First-principles data

LDA predicts that a freestanding sheet of Bi2 Cu2 O2 S1 Se1 (P4mm, No. 99) (2 layers) (remark: doubtful) has an E$_{vac}$ − E$_{F}$ of 6.12 eV.
PBEsol gives Au1 Ca5 Zn4 (P4/mmm, No. 123) a calculated E$_{gap}$ of 0.00 eV.
r²SCAN0 predicts that zinc-site niobium in zinc metasilicate (ZnSiO$_{3}$) (Ibam, No. 72) (12.5% Nb) (remark: doubtful) has a net μ$_{spin}$ per cell of 3 μB.
PBEsol predicts that a neutral cobalt vacancy (next to 5 Co, 3 Ge and 3 Si) in Co7 Ge2 Si2 (P-6m2, No. 187) (33-atom cell, from the pure elements) has a formation energy E$_{f}$ of 1.26 eV.
As measured, NdRu2Si2 (I4/mmm) has an ordered moment of 3.23 μB (for Nd, amplitude of sine-wave modulation, below 26 K, neutron diffraction). PBEsol predicts that NdRu2Si2 (I4/mmm) has a density of states N(E) averaged over approximately E$_{F}$ ± 0.4 eV of 1.518 states/eV per atom, a degree of spin polarisation around E$_{F}$ of 66.90 % and a maximum spin magnetic moment on a single atom of 2.960 μB.
MACE-MPA-0 (machine-learned potential) gives Ca1 Co1 F4 (I4$_{1}$/a, No. 88) a min. optical phonon freq. at Γ (imag. as negative) of 83.72 cm-1.
r2SCAN predicts that the (11-20) face of Au1 Co1 O2 (R-3m, No. 166) (12.9 Å film) has an average nearest-neighbor distance of 1.938 Å, a separation of the film's two opposite outermost atomic planes of 11.54 Å and a separation of the closest pair of atoms of 1.842 Å.
PBEsol predicts that Al1 Cu1 Ir1 Ru1 (P4mm, No. 99) (remark: without LO-TO splitting) has a highest Γ-point phonon frequency of 337 cm-1.
r2SCAN predicts that the (110) face of Ni2 V1 Zn1 (P4/mmm, No. 123) (5.4 Å film) has a density of states N(E) averaged over approximately E$_{F}$ ± 0.2 eV of 0.789 states/eV per atom.
optPBE-vdW gives Sc2Zn2O5 (P-3m1) a conduction-band effective mass of 0.48 m0.
r2SCAN predicts that ruthenium-site cadmium in WC-type ruthenium monoboride (1 in 18) has a substitutional energy of 4.33 eV.
LDA predicts that ordered Sn$_{0.5}$Ge$_{0.5}$SeS (P1, No. 1) (remark: doubtful) has a conduction-band effective mass of 0.64 m0.
PBEsol predicts that the (100) surface of Ca2Sc2Sb2P (I4/mmm) (7.2 Å film) has an E$_{vac}$ − E$_{F}$ of 3.43 eV.
As measured, TaNO (P21/c) has a band gap of 2.5 eV. HSE06 predicts that beta-TaNO (P2$_{1}$/c, No. 14) has a calculated largest E$_{g}$ near the Fermi energy of 3.172 eV and a calculated energy gap between occupied and unoccupied states of 3.172 eV.
MACE-MPA-0 (machine-learned potential) gives Ag2 Co1 Cu1 (P3m1, No. 156) a formation energy per atom of 0.20 eV atom⁻¹.
HSE06 predicts that vanadium-site lead in O5 Ta1 V1 (Pnma, No. 62) (1 in 4) has a calculated largest E$_{g}$ near the Fermi energy of 2.223 eV, a calculated energy gap between occupied and unoccupied states of 2.223 eV, a net μ$_{spin}$ per cell of 1 μB and a maximum spin magnetic moment on a single atom of 0.788 μB.
HSE06 predicts that the (010) surface of Ag7Cu2 (P-1) (9.6 Å film) (remark: doubtful) has an E$_{vac}$ − E$_{F}$ of 3.97 eV.
PBEsol gives Sr substituting for Ca in CaCo2As2 (Cmme) (1 in 6) a cell parameter a of 5.747 Å, a unit cell dimension b of 5.753 Å, a unit-cell parameter c of 9.379 Å, an average distance from the dopant site to its 18 nearest neighbors of 3.166 Å and a ΔV$_{atom}$/V$_{atom}$ of 1.032 %.
HISS+SOC gives the (010) face of Au2 O1 Rb4 (C2/m, No. 12) (4.3 Å film) a calculated E$_{gap}$ of 2.17 eV.
r²SCAN+rVV10 gives a neutral palladium vacancy (site 3 of 5) in Ag1 Mn1 Pd14 (P4/mmm, No. 123) (32-atom cell) a density of states N(E) averaged over approximately E$_{F}$ ± 0.4 eV of 1.152 states/eV per atom, a degree of spin polarisation around E$_{F}$ of -21.42 %, a net μ$_{spin}$ per cell of 17 μB and a maximum spin magnetic moment on a single atom of 4.317 μB.
HSE06 predicts that the (10-10) face of Co1 Ge1 Ni1 (P-62m, No. 189) (22.8 Å film) has a density of states N(E) averaged over approximately E$_{F}$ ± 0.2 eV of 0.212 states/eV per atom, a degree of spin polarisation around E$_{F}$ of 3.91 % and a maximum spin magnetic moment on a single atom of 1.860 μB.
HSE06 gives ScMo2Al4 (I4/mmm) (remark: doubtful: it includes the strain energy of another functional's geometry) a formation energy per atom of -0.42 eV atom⁻¹.
PBEsol predicts that a neutral tungsten-on-indium antisite in In1 Ti2 W1 (P4/mmm, No. 123) (32-atom cell) has a density of states N(E) averaged over approximately E$_{F}$ ± 0.4 eV of 0.744 states/eV per atom.
r2SCAN predicts that Cd1 F6 Li1 Rb2 (Fm-3m, No. 225) has a density of states N(E) averaged over approximately E$_{F}$ ± 0.4 eV of 0.564 states/eV per atom.